DFT results

[GFN1-xTB (tight binding)] ordered In₀.₇₅Ga₀.₂₅N in #8, ordered Cm structure with 46% unlike-atom pairs: energy relative to the Cm order with 42% unlike pairs = -7.541 meV/atom
[PET-OMAD-S (machine-learned potential)] ordered InAs₀.₂₅P₀.₇₅ in #6: energy relative to the Cm order with 42% unlike pairs = -0.604 meV/atom
[PBE] Cd4SeTe3 in Pm (remark: doubtful: it includes the strain energy of another functional's geometry): energy relative to the Cm order with 42% unlike pairs = -1.844 meV/atom
[r2SCAN] ScAl3N4 in Cc (remark: doubtful: it includes the strain energy of another functional's geometry): energy relative to the Cm order with 42% unlike pairs = -9.467 meV/atom